DFT results

At the rev-vdW-DF2 level, GeSb2Se4 in Cm shows a calculated band gap of 0.22 eV.